First-principles data

| Crystal | Space group | Case | Method | Remark | Highest phonon wavenumber at q = 0 (without LO–TO splitting) [cm-1] |
|---|---|---|---|---|---|
| Hf2RhCu3 | P4mm | at 8 GPa | PET-OMat-S (machine-learned potential) | without LO-TO splitting | 211 |
| CsK2Br3 | Immm | P = 2 GPa | DFT (PBEsol) | without LO-TO splitting | 144 |
| CaPdRuGe2 | I-4m2 | - | HISS | without LO-TO splitting | 263 |
| ZrTiPt2Si2 | P-4m2 | - | DFT (PBEsol) | without LO-TO splitting | 352 |
| CaRh2GaSi | I4mm | - | DFT (PBEsol) | without LO-TO splitting | 377 |
| SnZrSi2O7 | C2 | using the SnZrGe2O7 cell parameters | r2SCAN meta-GGA | without LO-TO splitting | 948 |
| MgIn2HfO6 | R3 | -1.5% strain applied along the [11-20] axis | SevenNet-l3i5 (machine-learned potential) | without LO-TO splitting | 640 |
| KRbH2F4 | I422 | P = 8 GPa | DFT-LDA | without LO-TO splitting | 1852 |
| CsSnCl3 | I4/mcm | - | DFT-LDA | without LO-TO splitting | 245 |
| ZnIr2Sn2 | P-3m1 | using the MgIr2Sn2 cell parameters | MACE-MPA-0 (machine-learned potential) | without LO-TO splitting | 179 |
| NbCu | Pmmn | - | DFT (PBEsol) | without LO-TO splitting | 231 |
| Ba2SrNBi | P4/mmm | - | DFT (PBEsol) | without LO-TO splitting | 135 |
| NbTiMn4 | F-43m | using the HfTiMn4 cell parameters | PET-OMat-S (machine-learned potential) | without LO-TO splitting | 320 |
| Y3Au2Si | P4/mmm | - | PET-MAD-S 1.6 (machine-learned potential) | without LO-TO splitting | 247 |
| Na2PbBr4 | Cmmm | - | PET-OMAD-S (machine-learned potential) | without LO-TO splitting | 166 |
| BaSr2Al4O9 | R-3m | - | DFT (PBEsol) | without LO-TO splitting | 754 |